DFT results

LaAuSnTe3 (space group P21/m); r2SCAN+rVV10; size of the Au NMR quadrupolar coupling CQ: 54.3 MHz; highest-frequency Au NQR line: 30.4 MHz
tetragonal KAu₄In₂ (space group I4/mcm, No. 140); r2SCAN meta-GGA; size of the Au NMR quadrupolar coupling CQ: 238 MHz; highest-frequency Au NQR line: 136 MHz
tetragonal Mg₂IrZn₆ (space group P4₂/mnm, No. 136); r2SCAN meta-GGA; size of the Ir NMR quadrupolar coupling CQ: 66.5 MHz; highest-frequency Ir NQR line: 35.6 MHz
orthorhombic Tl₂NiI₂Cl₂ (space group Fmmm, No. 69); r2SCAN+U+rVV10; size of the Cl NMR quadrupolar coupling CQ: 17.3 MHz; highest-frequency Cl NQR line: 9.00 MHz
orthorhombic VFeCoIr (space group Pmmm, No. 47); r2SCAN meta-GGA; size of the Ir NMR quadrupolar coupling CQ: 216 MHz; highest-frequency Ir NQR line: 108 MHz
Li3Mg2OsO6 (space group C2/m); r2SCAN meta-GGA; size of the Os NMR quadrupolar coupling CQ: 66.2 MHz; highest-frequency Os NQR line: 34.1 MHz
tetragonal Sr₂PdPt₄Sb₃ (space group P4̄m2, No. 115); r2SCAN meta-GGA; size of the Pd NMR quadrupolar coupling CQ: 8.68 MHz; highest-frequency Pd NQR line: 2.61 MHz
ScIrSn (space group P63/mmc); r2SCAN meta-GGA; size of the Ir NMR quadrupolar coupling CQ: 695 MHz; highest-frequency Ir NQR line: 347 MHz